Computed values

Task: estimate the r²SCAN result for Ag2O3 (Fdd2).
Answer: calculated Eg 0.71 eV